Compound, Space group, Case, measured, Theory, Remark, Surface energy per unit area [J m⁻²]
GaSc2N3, Immm, "(010) facet, 8.9 Å thick film", -, SevenNet-0 (machine-learned potential), -, 0.96
GeSc2Se2Te2, Imm2, "(100) facet, 8.5 Å thick film", -, PBE, -, 0.20
cubic trisodium bismuthide, -, "(110) facet, 5.4 Å thick film", -, PBE, doubtful: it includes the strain energy of another functional's geometry, 0.30
rutile GeO2, P42/mnm, "(100) surface, 11.1 Å film", -, PET-OMAD-S (machine-learned potential), -, 1.06
Al6Cu, C2/m, "(100) facet, 8.9 Å thick film", -, PBE, -, 1.00
delafossite InCuO2, R-3m, "(10-10) surface, 5.8 Å film", -, PBE, -, 1.18
TaNbW2Mo2, Amm2, "(010) surface, 4.5 Å film", -, PBE, doubtful: it includes the strain energy of another functional's geometry, 2.76
BaSrZn2O2S2, Amm2, "(010) surface, 9.6 Å film", -, PBEsol, -, 0.81
VZrHfN3, P3m1, "(11-20) facet, 9.5 Å thick film", -, PET-OMat-S (machine-learned potential), -, 2.17
PdNiSi, P-62m, "(10-10) surface, 5.3 Å film", -, PBE, -, 1.71
C2Si, P3m1, "(11-20) surface, 8.8 Å film", -, non-SCC DFTB (tight binding), -, 2.05
face-centered tetragonal indium metal, -, "(001) facet, 4.6 Å thick film", In (I4/mmm): mean surface energy = 0.6 J/m², CHGNet 0.3.0 (machine-learned potential), -, 0.11